When the reaction N2H4* → NH2NH* + H* on Ru(0001) precovered with 1.3 PhEt per nm² (1.59 nm² cell, PhEt: ethylbenzene) is calculated with RPBE//rev-vdW-DF2 (remark: the clean surface's cell may differ in width), the transition-state energy relative to that on the clean surface, both referenced to the gas phase is 0.57 eV. We ran rev-vdW-DF2 on the reaction Ir(acac)3* + O* → Ir(CH3C(O)CC(CH3)O)(acac)2* + OH* on Ir(111) precovered with 5.0 O per nm² (1.61 nm² cell, acac: acetylacetonate) (remark: this method missed its lab check on clean surfaces' barriers; the barrier may be too high, as the path starts above the reactants' lowest state; the clean surface was searched harder than the layer; the clean surface's cell may differ in width) and found that its transition-state energy relative to that on the clean surface, both referenced to the gas phase is 0.40 eV. When *BCl3 → *BCl2 + *Cl on Mo(321) predosed with boron to 23.4 atoms nm⁻² (surface cell area 1.11 nm²) is calculated with rev-vdW-DF2 (remark: this method missed its lab check on clean surfaces' barriers; the layer has a lower arrangement that the search missed; the saddle has no imaginary mode on a rigid slab; the surface itself rearranges; counts from the reactant's rearranged layer; the clean surface was searched harder than the layer), the transition-state energy relative to that on the clean surface, both referenced to the gas phase is 1.40 eV. We ran r2SCAN+rVV10//rev-vdW-DF2 on the reaction RhCp(CO)2* → Rh(CO)2* + (Cp)* on Rh(111) precovered with 1.9 (Cp) per nm² (1.57 nm² cell) (remark: the same calculation in rev-vdW-DF2 missed its lab check on clean surfaces' barriers; DFT didn't follow the whole path; the slab's lower magnetic state isn't used; the clean surface's value is doubtful; it binds differently on the clean surface) and found that its transition-state energy relative to that on the clean surface, both referenced to the gas phase is 0.39 eV.